| formula | symmetry | theory | E_f [eV per atom] |
|---|---|---|---|
| Y3GaO6 | Cmc21 | DFT-HSE06 | -3.30 |
| Li5Mn2Fe3O10 | P-1 | r²SCAN+U | -2.00 |
| GaLi4Ge | P6/mmm, #191 | DFT-r2SCAN | -0.33 |
| GeRu3O8 | Immm | DFT-PBEsol | -1.22 |
| Nb2PdTe6 | C2/m | vdW-DF-cx | -0.40 |
| BiPd6Mn | P4/mmm, #123 | r²SCAN+rVV10 | -0.32 |
| Hf2CN4 | P-3m1, #164 | DFT-HSE06 | -1.17 |
| MgLi2Si | P-43m, #215 | r²SCAN+rVV10 | -0.28 |
| Zn3SeS2 | Cc, #9 | DFT-HSE06 | -0.93 |
| ZrLi2TeO6 | R3, #146 | DFT-r2SCAN | -2.30 |
| Cs8PbMg3(SeO4)8·24H2O | P-1, #2 | DFT-r2SCAN | -1.25 |
| Al2Pt3Y | Imma, #74 | DFT-r2SCAN | -1.18 |
| PbGeS3 | P2_1/c, #14 | r²SCAN+rVV10 | -0.55 |
| Bi16TaNb15O64 | P1 | DFT-r2SCAN | -2.29 |
| Al2Ba3P4 | Pnma, #62 | DFT-r2SCAN | -1.19 |
| Cd4Te2SeS | I-42m, #121 | HSE06+D3 | -0.57 |
| In2PdBaGe | I4mm, #107 | DFT-r2SCAN | -0.65 |
| UNi | I213 | DFT-r2SCAN | -0.25 |
| GaFe3Nb2 | P6_3/mmc, #194 | DFT-r2SCAN | -0.19 |
| Hg3SbO7B | Pna2_1, #33 | DFT-r2SCAN | -1.04 |
| Nb8Co8BeSr15O48 | P1, #1 | r²SCAN+U | -2.76 |
| Ti2ScN3 | P-3m1, #164 | DFT-PBEsol | -1.98 |
| WBi24Sb7Te48 | Cm, #8 | r²SCAN+rVV10 | -0.16 |
| In32BP31 | P-43m, #215 | r²SCANh | -0.34 |